First-principles data

According to rev-vdW-DF2, BH2F(ads) on Mo(110) has a shortest bond from adsorbate B to surface Mo of 2.30 Å, a shortest bond from adsorbate H to surface Mo of 1.91 Å, a shortest bond from adsorbate F to surface Mo of 2.50 Å, a longest B-H bond length within the adsorbate of 1.31 Å and a B-F bond length within the adsorbate of 1.41 Å.